| Formula | System | Functional | Remark | Result |
|---|---|---|---|---|
| the aqueous cleavage of the Si-N bond of Si(NH2)3-NHSiH3 (a cluster model of silicon nitride) by HF with H3PO4 | 3 further explicit waters, etchant at 1 mol/L, its parts already together, associative path | PBE0-D3(BJ)/SMD//B3LYP-D4 | this method missed its lab check; the vibrations don't confirm a saddle | Gibbs energy of the first transition state relative to the separated reactants (Si-F forms, 25 °C) 3.6 kJ/mol |
| cyclo[C(CCH)CHCHCHCHCH] adsorbed on Mo(110) precovered with 10.7 O per nm² | cell cross-section 1.12 nm^2 | optB88-vdW//rev-vdW-DF2 | the same calculation in rev-vdW-DF2 missed its lab check on clean surfaces; the layer rearranges into a higher form than its reference, and a lower one may exist; the layer has a lower arrangement that the search missed | adsorption energy (negative if bound) -3.53 eV; change in adsorption energy from the clean surface (positive if weaker) 1.67 eV |
| Si3H8 adsorbed on hydroxylated α-Al2O3(0001), with 15.3 bridging OH per nm² | coverage 0.73 per nm², intact | r²SCAN+rVV10 | some Bader basins are ill defined | net Bader charge on the adsorbate 0.02 e |
| hexagonal La2O3 | aluminum dopant on a lanthanum site (Al_La), charge 0, C3 but nearly C3v symmetry | RPBE at r²SCAN's lattice | - | mean distance from Al to 4 O neighbours (for the defect's Al) 1.813 Å |
| ruthenium–bismuth neutral-atom pair in isolation | lowest electronic state found, relative to the separated-atom limit | scalar-relativistic LDA | not checked against measurements | interaction energy (0.9 Å apart) 483.0 eV; interaction energy (1 Å apart) 306.6 eV; interaction energy (1.1 Å apart) 198.4 eV |
| perovskite SrHfO3 with 4 Ba for Sr in 8 formula units | one quasi-random cell, stress-free, space group Pmm2 | DD-PBE0 on r²SCAN+rVV10 geometries | not checked against measurements | calculated band gap 5.92 eV |
| gas-phase reaction HfCp2Cl2 + Si(OH)(NH2)3 → Hf(OSi(NH2)3)CpCl2 + CpH | second reactant: a molecular model of a silanol on nitride; surface modeled: silicon nitride | ωB97X-D3(BJ) | - | Hf-C distance (reacting bond in the first reactant) 2.48 Å; Hf-C Mayer bond order (reacting bond in the first reactant) 1.80; Hirshfeld charge on the Hf in the first reactant 0.51 e; H-O distance (reacting bond in the second reactant) 0.96 Å; H-O Mayer bond order (reacting bond in the second reactant) 0.94 |
| polar o-Hf0.5Zr0.5O2 co-doped with cation-site Gd (6.25%) and anion-site F (3.12%) | stress-free, Hf15Zr15Gd2O62F2 SQS supercell, one configuration | r²SCAN+rVV10 | not checked against measurements | lattice constant a 5.274 Å; lattice constant b 5.063 Å; lattice constant c 5.093 Å |